Computed values

cubic Co1 Si1 (space group P213, #198), bound Cl–vacancy pair, with the vacancy on the Si site, by r2SCAN meta-GGA (remark: not checked against measurements; the small cell strains the interstitial, raising its energy) => base-10 logarithm of the number of vacancies per host atom needed to bind half of the chlorine atoms at 100 °C -93.7, base-10 logarithm of the number of vacancies per host atom needed to bind half of the chlorine atoms at 400 °C -52.1, base-10 logarithm of the number of vacancies per host atom needed to bind half of the chlorine atoms at 800 °C -32.9
trigonal Al3 Ni2 (space group P-3m1, #164), bound Cl–vacancy pair, with the vacancy on the Al site,, the lowest of the inequivalent Al sites by PBEsol on rescaled r²SCAN geometries (remark: not checked against measurements; the lowest interstitial has a host atom off its site, which may take a high barrier to reach; in the undisturbed crystal it would dissolve less, bind to vacancies much more strongly and perhaps move faster; includes the vacancy's move to another kind of site) => base-10 logarithm of the number of vacancies per host atom needed to bind half of the chlorine atoms at 100 °C -33.2, base-10 logarithm of the number of vacancies per host atom needed to bind half of the chlorine atoms at 400 °C -18.6, base-10 logarithm of the number of vacancies per host atom needed to bind half of the chlorine atoms at 800 °C -11.8